First-principles data

Within r2SCAN, Heusler InAu₂Y [#225] (r2SCAN-optimized geometry) is found to have a product ρλ of resistivity and mean free path (constant mean free path) of 11.6 ×10⁻¹⁶ Ω m². Ti dissolved in elemental rhodium [#225] was studied in RPBE on r2SCAN geometries (remark: the same calculation in r2SCAN missed its lab check on differences between solutes), where its equilibrium activation energy of diffusion by vacancies, from its most stable site equals 3.46 eV. the electron-induced dipolar dissociation of gaseous TiI₃ into I⁻ and TiI₂⁺ was studied in PBE0-D3(BJ)//ωB97X-D3(BJ) (remark: not checked against measurements), where its thermochemical threshold energy at 0 K equals 7.77 eV. Within r2SCAN+rVV10, a free-standing (011) film of 8 cation layers cut from polar orthorhombic (Pca21) Hf0.5Zr0.5O2 (polar axis c, Hf and Zr in alternate planes, with 5 H2O taken up on each face per 37 Å² cell) (remark: not checked against measurements) is found to have a change from the bulk in the spacing between cation layers 1 and 2 (counted from the polarization's positive face) of -8.8 %, a change from the bulk in the spacing between cation layers 2 and 3 (counted from the polarization's positive face) of 4.0 %, a change from the bulk in the spacing between cation layers 3 and 4 (counted from the polarization's positive face) of -0.2 %, a change from the bulk in the spacing between cation layers 4 and 5 (counted from the polarization's positive face) of 2.0 %, a change from the bulk in the spacing between cation layers 5 and 6 (counted from the polarization's positive face) of -0.1 % and a change from the bulk in the spacing between cation layers 6 and 7 (counted from the polarization's positive face) of -0.4 %. the reaction CH3Br* → CH3* + Br* on Al-terminated Al3Ti(110) was studied in RPBE//rev-vdW-DF2 (remark: not checked against measurements), where its reaction energy (each species adsorbed separately) equals -1.34 eV. Within r2SCAN+rVV10 on r2SCAN geometries, the recoil ejection of F from the surface of F-modified (100) Si (2×1 reconstruction, starting termination of one Cl per dimer atom, 5.1 F-for-Cl substitutions per nm²) (F atom 0.42 Å below the topmost atom, with 1 F-Si bond to the surface, recoil along the outward surface normal, 1.18 nm² cell, 0 K) (remark: the same calculation in r2SCAN missed its lab check on differences between elements' cohesive energies) is found to have a frozen-atom removal energy (to take neutral F far away with every atom frozen) of 5.76 eV. A surface O atom (bonded to 2 Hf, and to Cl of the adsorbate; 0.1 Å above the adsorbate-free surface's top heavy atom) beside reacted Cl2 (split into Cl (on O) and Cl (on Hf)) on clean (-111) face of HfO₂ in the monoclinic phase (adsorption density 0.76 nm⁻²) was studied in HSE06 ΔSCF on r2SCAN+rVV10 geometries (remark: its lab check passed, but had no case like this; other products may be lower; less sure, as electrons probably drifted into a level that the hole pulls down), where its core-level O 1s binding energy (from the vacuum level of the adsorbate-free surface, calibrated to one measured line) equals 537.70 eV and its core-level O 1s binding-energy shift (relative to the substrate's own line) equals 2.22 eV. The mean line of the regular Zr atoms 3 to 5.5 Å from the metal in the monoclinic ZrO2(010) in a stack of (010)-oriented monoclinic ZrO₂ between two (001)-oriented TiN electrodes with O added at an areal density of 5.5 nm⁻² was studied in PBEsol on r2SCAN geometries (remark: one small model of the interface), where its standard deviation over atoms of the initial-state Zr 3d shift equals 0.26 eV. Al(CH3CH(CH2)CH3)2(CH3O) adsorbed on Al-terminated Al3Ta(110) was studied in optB88-vdW//rev-vdW-DF2 (remark: the same calculation in rev-vdW-DF2 missed its lab check; a bond is so stretched that an adsorbate may be little more than its pieces; some starts fell apart, so it may be short-lived), where its adsorption energy (negative if bound) equals -2.40 eV and its formation energy (against Al(s), CH4(g), H2O(g) and H2(g)) equals 2.85 eV. Within r2SCAN+rVV10, GaCl₃ over a complete fcc-hollow H adlayer on Ru(0001) (molecularly adsorbed at 0.99 per nm²) is found to have a deformation energy of the surface of 0.12 eV, a deformation energy of the adsorbate of 0.67 eV, an interaction energy of the deformed adsorbate and surface of -1.55 eV, a nonlocal dispersion term of the adsorption energy of -0.49 eV, a zero-point energy change on adsorption of 0.01 eV and a highest harmonic wavenumber of the adsorbate of 383 cm-1. C migration by the interstitial mechanism in Ta [Im-3m] (path: the lowest for long-range travel) was studied in RPBE (remark: the same calculation in PBEsol missed its lab check), where its lowest principal value of the saddle's elastic dipole less the ground state's orientation average (positive if it expands the crystal) equals -3.3 eV, its middle principal value of the saddle's elastic dipole less the ground state's orientation average (positive if it expands the crystal) equals 3.8 eV and its highest principal value of the saddle's elastic dipole less the ground state's orientation average (positive if it expands the crystal) equals 3.8 eV. Within LAK on r2SCAN geometries, an O atom (neighbours Zn at 1.90 Å (which has 2 O), Ga at 1.97 Å (5 O), Zn at 2.07 Å (3 O), Zn at 2.16 Å (5 O); 2.45 Å from the defect) at an O vacancy holding one H (charge 0; as H on metal; the missing O was bonded to 1 Ga and 3 Zn; nearest metals Zn at 1.8 Å, Ga at 1.8 Å, Zn at 2.9 Å, Zn at 3.4 Å and Zn at 3.4 Å) in a-InGaZnO (In:Ga:Zn = 1:1:2) (remark: not checked against measurements; a learned potential made the glass; this form is never the stable one in HSE06) is found to have an isotropic ¹⁷O hyperfine coupling of -39.3 MHz, a principal ¹⁷O hyperfine value (smallest in size) of -30.0 MHz, a principal ¹⁷O hyperfine value (middle in size) of -30.0 MHz and a principal ¹⁷O hyperfine value (largest in size) of -58.0 MHz. the gas-phase dissociation IrCp(PMe3) → Ir(PMe3) + Cp was studied in PBE0-D3(BJ)//ωB97X-D3(BJ) (remark: not checked against measurements), where its bond dissociation energy at 0 K equals 3.18 eV. Within a mean-field microkinetic model on rev-vdW-DF2 (worse than guessing on published processes), thermal AB-cycle ALD of TaSi₂ (A = Ta(CH₃)₃Cl₂, B = Si₂H₆) on Si-terminated TaSi₂(10-12) (doses: 10 Pa for 2 s then 100 Pa for 10 s, with 5 s purges) (remark: this model missed its lab check; the model has no sink for the precursor's carbon, so any that stays limits growth; saturation is unsure, as dense layers rebuild the surface; no growth of TaSi2, with solid SiC favoured; that may be false, as this functional puts deposition too far uphill; not yet steady) is found to have a net Si growth per cycle (100 °C) of 0.00 atoms/nm², a net Ta growth per cycle (100 °C) of 0.00 atoms/nm², a net Si growth per cycle (200 °C) of 0.0057 atoms/nm², a net Ta growth per cycle (200 °C) of 0.00 atoms/nm², a net Si growth per cycle (400 °C) of 0.00 atoms/nm² and a net Ta growth per cycle (400 °C) of 0.00 atoms/nm². Within RPBE//rev-vdW-DF2, CCC(C)O* dissociation into CCO* and C2* on Mo(110) (remark: not checked against measurements) is found to have a reaction energy (each species adsorbed separately) of -1.02 eV. Within ωB97M-V/SMD//B3LYP-D4, the second transition state for Ge–O bond breaking in GeO₂ wet etching by aqueous F⁻ (cluster model GeCl₂(OH)-OGeH₃) (3 further explicit waters, etchant at 1 mol/L, associative path; at this point: Ge-O forms) is found to have a Ge-O Wiberg bond order (bond to the leaving group) of 0.71, an intrinsic atomic orbital charge on the central Ge of 1.47 e, an intrinsic atomic orbital charge on the leaving O of -0.90 e and a Ge-O Wiberg bond order (forming bond) of 0.09. Within HSE06+D3(BJ)//r2SCAN+rVV10, Rh_4 cluster on 1L-MoS₂ (lowest-lying isomer found, unreacted with the support) (remark: the same calculation in r2SCAN+rVV10 missed its lab check) is found to have a binding energy per atom against isolated adatoms (positive if bound) of 0.56 eV, a binding energy per atom against free atoms (positive if bound) of 3.28 eV and an energy to split into adsorbed clusters of 2 and 2 atoms of 1.20 eV. Within HSE06 on r2SCAN geometries, an O atom (bonded to 2 In, 1 Ga and 1 Zn; 3.74 Å from the defect) at an O vacancy (charge +2; the missing O was bonded to 1 In, 1 Ga and 1 Zn; nearest metals In at 2.1 Å, Ga at 2.3 Å, Zn at 2.4 Å, In at 3.0 Å and In at 3.4 Å) in InGaZnO₄ with an amorphous structure (remark: such values missed their lab check; a learned potential made the glass) is found to have a quadrupole coupling C_Q of ¹⁷O of -2.24 MHz. the gas-phase reaction YMe3 → YMe2 + Me was studied in a collision-limit estimate on CCSD(T)//PBE0-D3(BJ) (remark: not checked against measurements), where its log10 of an upper bound on the high-pressure rate constant in s⁻¹ (200 °C) equals -12.7, its log10 of an upper bound on the high-pressure rate constant in s⁻¹ (300 °C) equals -7.5 and its log10 of an upper bound on the high-pressure rate constant in s⁻¹ (400 °C) equals -3.7. the elementary step *SiIN(C(CH₃)(NCH(CH₃)₂))(CH(CH₃)₂) → *SiN(C(CH₃)(NCH(CH₃)₂))(CH(CH₃)₂) + *I on δ-Ni₂Si(100) (Ni-terminated, axes b < a < c) was studied in r2SCAN+rVV10//rev-vdW-DF2 (remark: not checked against measurements; the surface itself rearranges), where its reaction energy (each species adsorbed separately) equals -0.72 eV. wurtzite ZnO alloyed with Be at 25% of the cation sites ((0001) film, -2% epitaxial strain, one Zn₃₆Be₁₂O₄₈ SQS supercell) was studied in r2SCAN (remark: not checked against measurements; linear only in small strains), where its electromechanical coupling kt² equals 1.5 %. pseudomorphic Cu/Mo(100) (θ = 3 ML) was studied in r2SCAN+rVV10 (remark: the slab's magnetism may be an artefact), where its work function equals 4.66 eV, its shortest distance from the first layer to substrate Mo equals 2.65 Å, its Bader charge per atom of the first layer equals -0.23 e, its magnitude of the top layer's Hirshfeld spin moment per atom equals 0.00 μB and its top layer's d-band centre relative to the Fermi level equals -2.05 eV. Within r2SCAN, wurtzite Al₀.₇₅Sc₀.₂₅N alloyed with Y at 16.7% of the cation sites ((0001) layer biaxially strained by 0%, one quasi-random Al₂₈Sc₁₂Y₈N₄₈ structure, one polar domain) (remark: not checked against measurements) is found to have an elastic constant C11 of 263 GPa, an elastic constant C12 of 141 GPa, an elastic constant C13 of 126 GPa, an elastic constant C33 of 195 GPa and an elastic constant C44 of 90 GPa. the surface reaction CH₂CCHCC_ads → CHCCHCC_ads + H_ads on NiAl(110), Al/Ni termination was studied in optB88-vdW//rev-vdW-DF2 (remark: not checked against measurements), where its reaction energy (each species adsorbed separately) equals 0.75 eV. gaseous AlMeCl2(OMe2) was studied in PBE0-D3(BJ), where its Al-C distance (centre to ligand) equals 1.941 Å, its Al-Cl distance (centre to ligand) equals 2.138 Å, its Al-O distance (centre to ligand) equals 1.944 Å, its intrinsic atomic orbital charge on the central Al equals 1.03 e and its Bader charge on the central Al equals 2.41 e. CH₃NH₂ on Si-terminated C54-TiSi₂(111) was studied in detailed balance with unit sticking on optB88-vdW//rev-vdW-DF2 (remark: the same calculation in rev-vdW-DF2 missed its lab check on binding energies), where its log10 of the desorption rate constant in s⁻¹ (200 °C) equals 8.7, its log10 of the desorption rate constant in s⁻¹ (300 °C) equals 10.0 and its log10 of the desorption rate constant in s⁻¹ (400 °C) equals 11.0. the surface reaction Al(CH₂CHCH₂)(CH₃)_ads → Al(CH₂CHCH₂)_ads + CH₃_ads at the Al/Co-terminated (110) surface of CoAl was studied in rev-vdW-DF2, where its Al-C distance in the transition state (breaking bond) equals 2.25 Å, its magnitude of the transition state's imaginary frequency (rigid slab) equals 135 cm-1, its net Bader charge on the adsorbate in the transition state equals -0.19 e and its zero-point correction to the forward barrier equals -0.09 eV. m-ZrO₂ (space group P21/c) with substitutional Ga at 12.5% of cation sites and F at 6.25% of anion sites (unstressed, disorder represented by a single Zr₂₈Ga₄O₆₀F₄ quasirandom cell) was studied in r2SCAN+rVV10, where its density equals 5.770 g/cm³ and its effective polar phonon frequency equals 342 cm-1. The Si-H pair (Si on Al's site and interstitial H) in Al [Fm-3m] (108-site supercell, 2.25 Å apart, sharing 4 host neighbours, H beside 5 Al) was studied in PBEsol on rescaled r2SCAN geometries (remark: not checked against measurements; takes r2SCAN's k-mesh correction, which is too large for this functional), where its binding energy (positive if they attract) equals -0.105 eV. A hydrogen substitutional on oxygen (H(O)) in corundum-type gallium sesquioxide ([defect] = 1×10²⁰ cm⁻³, q = +1, ignoring scattering from mobile carriers) was studied in r2SCAN + T-matrix and Boltzmann transport (remark: this method missed its lab check on dopants that give free carriers; the defect's scattering is probably a little low), where its mean phonon-defect scattering rate (1.5 THz) equals 0.72 ns⁻¹, its mean phonon-defect scattering rate (2 THz) equals 2.6 ns⁻¹, its mean phonon-defect scattering rate (3 THz) equals 23 ns⁻¹, its mean phonon-defect scattering rate (4 THz) equals 48 ns⁻¹, its mean phonon-defect scattering rate (6 THz) equals 43 ns⁻¹ and its mean phonon-defect scattering rate (8 THz) equals 55 ns⁻¹. the initial complex formed between ZnCl₂ and N₂H₄ in the gas phase before protolytic cleavage to Zn(NH₂NH)Cl and HCl (singlet state) was studied in ωB97X-D3(BJ), where its Zn-Cl distance (bond that the reaction breaks) equals 2.15 Å, its Zn-Cl Mayer bond order (bond that the reaction breaks) equals 0.96, its H-N distance (bond that the reaction breaks) equals 1.02 Å, its H-N Mayer bond order (bond that the reaction breaks) equals 0.97, its Zn-N distance (bond that the reaction forms) equals 2.12 Å and its Zn-N Mayer bond order (bond that the reaction forms) equals 0.45. gaseous MoH(BH2O)Cl4 was studied in ωB97X-D3(BJ) (remark: a species has a lower, rearranged form), where its dipole moment equals 2.20 D.